MnCo5Pd2 (space group I4/mmm); DFT-r2SCAN; volume 12 Å³ per atom
NiZn$_{2}$ (space group P-3m1); DFT-PBEsol; volume 12 Å³ per atom